We ran HSE06 hybrid DFT on BaAgGa3 (Fmm2) and found that its volume is 23 Å³ per atom.